Compound & Symmetry & System & Functional & Remark & IP [eV] \\
\hline
Pt2S2SeTe & P3m1 & sheet, 1 layer & PBE & doubtful & 5.85 \\